First-principles data

BiSbSc₈Te₆ [Fmm2]
functional: AM05
remark: doubtful: it includes the strain energy of another functional's geometry
energy of mixing from Sc4SbTe3 and Sc4BiTe3 in the Pmm2 structure: -0.454 meV/atom